| crystal | space group | functional | result |
|---|---|---|---|
| Rh5Ca2Si4 | Fmmm | r2SCAN meta-GGA | resistivity times mean free path along worst axis 36.1 ×10⁻¹⁶ Ω m² |
| RhNiCo2 | I4/mmm | r2SCAN meta-GGA | resistivity times mean free path along worst axis 9.49 ×10⁻¹⁶ Ω m²; spin polarisation of current 45 % |
| Y2Pd5Ga4 | Fmmm | r2SCAN meta-GGA | resistivity times mean free path along worst axis 22.2 ×10⁻¹⁶ Ω m² |
| Au8Mg2Sc | C2/m | r2SCAN meta-GGA | resistivity times mean free path along worst axis 17.6 ×10⁻¹⁶ Ω m² |
| Al5Ag2Sr | Immm | r2SCAN meta-GGA | resistivity times mean free path along worst axis 22.3 ×10⁻¹⁶ Ω m² |
| Sc2RuAg2 | I4/mmm | r2SCAN meta-GGA | resistivity times mean free path along worst axis 19.1 ×10⁻¹⁶ Ω m² |
| CuBi4Te7 | P-3m1 | r2SCAN+rVV10 | resistivity times mean free path along worst axis 117 ×10⁻¹⁶ Ω m² |
| Au2La3Sr | Pmc2_1 | r2SCAN meta-GGA | resistivity times mean free path along worst axis 33.4 ×10⁻¹⁶ Ω m² |